Calculated properties

[PET-MAD-S 1.6 (machine-learned potential)] MgAg2Al2 (C2/m), +3.6% biaxial strain in the (001) plane: energy relative to the unstrained structure = 18.32 meV per atom, mean biaxial stress (tension positive) = 4.598 GPa